Simulation summary

| crystal | space group | system | theory | result |
|---|---|---|---|---|
| Mo3SeS2Te3 | - | 2D sheet | DFT (r2SCAN) | mean nearest-neighbour distance 2.536 Å; thickness between the outermost atoms 3.509 Å; lattice parameter a 5.872 Å; average bond length from Se to its 3 closest atoms 2.567 Å; average bond length from S to its 3 closest atoms 2.426 Å |
| HgZnSSe(11-20) surface | P3m1, #156 | 4.1 Å thick layer | DFT (r2SCAN) | E_vac − E_CBM 3.8 eV |